DFT results

Within hybrid DFT (HSE06), ordered KInAs0.25P0.75 [P1] is found to have a mean distance from As to its 3 nearest neighbours of 2.733 Å.